Computed values

[r2SCAN+rVV10] Li₂BeSiO₄ (space group I4̄2m): E_f = -2.8 eV atom⁻¹